| Formula | Space group | Functional | Calculated electronic gap between occupied and empty levels [eV] |
|---|---|---|---|
| Sn2Pt3SSe9 | No. 156 | HSE06+D3(BJ) | 0.000 |